1. gas-phase ligand-exchange reaction GaH(CH₃)₂ + AlH₃ → GaH₂(CH₃) + AlH₂(CH₃): ωB97X-D3(BJ) entropy change at 298 K and 1 bar from the separated reactants to the singlet activated complex of step 2 of 2 -152.2 J/(mol K), ZPE contribution to ΔH‡ referenced to infinitely separated reactants (singlet channel, step 2 of 2) 11.9 kJ/mol
2. protolytic elimination of HF from PtF₅I + HI to form PtF₄I₂ in the gas phase: ωB97X-D3(BJ) transition-state entropy at 298 K and 1 bar relative to the separated reactants, triplet path, step 2 of 2 -128.5 J/(mol K), ZPE contribution to the activation enthalpy ΔH‡ relative to separated reactants, triplet path, step 2 of 2 10.8 kJ/mol
3. gas-phase ligand transfer Mo(N(CH₃)₂)4 + AlH₃ -> MoH(N(CH₃)₂)3 + AlH₂(N(CH₃)₂): ωB97X-D3(BJ) entropy change at 298 K and 1 bar from the separated reactants to the singlet activated complex of step 2 of 2 -178.0 J/(mol K), ZPE contribution to ΔH‡ referenced to infinitely separated reactants (singlet channel, step 2 of 2) 19.4 kJ/mol
4. the gas-phase oxygen transfer Ir(EtCp)(CO) + N2O → IrO(EtCp)(CO) + N2: ωB97X-D3(BJ) entropy change at 298 K and 1 bar from the separated reactants to the singlet activated complex of step 1 of 2 -176.4 J/(mol K), ZPE contribution to ΔH‡ referenced to infinitely separated reactants (singlet channel, step 1 of 2) 1.4 kJ/mol